DFT results

1. SnSi₃Ge₃C (space group Cm, #8): r2SCAN+SOC energy of mixing from SnSi6C and SnGe6C in the Cm structure 27.44 meV/atom